DFT results

crystal, space group, theory, magnetic moment per atom [μB/atom]
NaAgUS3, P21/m, DFT (r2SCAN), 0.33
AgBa8N2, C2/m, r2SCAN+rVV10, 0.06
UCa2S4, Pbam, DFT (r2SCAN), 0.29
Ta3Se4S2, P3m1, r2SCAN+rVV10, 0.25
PuLiNaCl6, P-31c, r2SCAN+rVV10, 0.44
Ti3FeIr2Ga2Al, Amm2, DFT (r2SCAN), 0.21
Co2OF3, C2/m, r2SCAN+U, 0.08
ordered TiI1.5Cl0.5, Pmn21, r2SCAN+U+rVV10, 0.00
Co4Sr3BaO12, P1, r2SCAN+U, 0.00
Pu2CeNaS4, P2/m, DFT (r2SCAN), 0.15
Al2CuBa, R3m, DFT (r2SCAN), 0.09
MnK2CsBr5, I4/mcm, r2SCAN+U+rVV10, 0.00
Pd4MnSb, C2/m, DFT (r2SCAN), 0.00
Fe2HfP2, P-3m1, DFT (r2SCAN), 0.00
TaFeLaCaO6, Pc, r2SCAN+U, 0.00
Ga3Cr2Nb4C3, C2/c, DFT (r2SCAN), 0.00
Ru3Sr6O14, P3, DFT (r2SCAN), 0.00
ZrPuSr2N4, P2/m, DFT (r2SCAN), 0.50
CaCu2(P2O7)2, P-1, DFT (r2SCAN), 0.00
OsSrLi3N3, R-3, DFT (r2SCAN), 0.00
Cr2PaSbO8, I-4m2, r2SCAN+U, 0.33
ZnCrTiS4, Imma, DFT (r2SCAN), 0.00
Cr2Mn2Li3O8, P-1, r2SCAN+U, 0.47
MnPb5Sb2O11, Cmcm, r2SCAN+U, 0.00
hexagonal Pt3U, -, DFT (r2SCAN), 0.47
RbRu2O8, R-3m, DFT (r2SCAN), 0.09
HgTlNa2F8, P-1, DFT (r2SCAN), 0.00
AgPb(SeO3)2, C2/c, DFT (r2SCAN), 0.00
C2H10Co2F4N2O6P2, C2/c, r2SCAN+rVV10, 0.00
Rb2EuP2O7, C2/c, DFT (r2SCAN), 0.58
RaMnF4, Cmc21, r2SCAN+U, 0.00
Y3La, R-3m, DFT (r2SCAN), 0.00